r2SCAN+rVV10 predicts that zinc blende AlN with Zn on 8.33% of the cation sites and O on 8.33% of the anion sites (stress-free, one quasi-random Al44Zn4N44O4 cell) (remark: not checked against measurements) has a lattice parameter a of 4.377 Å.

r2SCAN + Boltzmann transport with electron-phonon scattering gives rhombohedral SnP₃ (tin triphosphide) in R-3m, #166 (remark: this method missed its lab check) a ρ_a(295 K), phonon-limited of 37.6 uOhm cm, a ρ_ph along the c axis at 295 K of 17.0 uOhm cm, a phonon-limited ρ (295 K, from direction-averaged σ) of 26.8 uOhm cm and an electron mean free path λ at 295 K, from the ρλ product and the phonon-limited resistivity of 9.85 nm.

PBEsol predicts that molybdenum cluster (n = 5) on a bare monoclinic-phase HfO₂(-111) substrate (lowest form found, unreacted with the surface) (remark: the same calculation in r2SCAN+rVV10 missed its lab check; rests on an intact structure that is metastable against reacting with the surface; the program warned about an electronic state) has an E_detach (one atom to an isolated adatom) of 3.80 eV.

r²SCAN gives wurtzite ZnO, 180° domain wall, (11-20) wall plane (the armchair inversion boundary, at -2% biaxial strain across the polar axis) (remark: not checked against measurements) a wall energy of 220.3 mJ/m², a domain-wall migration barrier per unit area of 171.8 mJ/m² and a ΔP (across the wall) of 186.8 μC/cm2.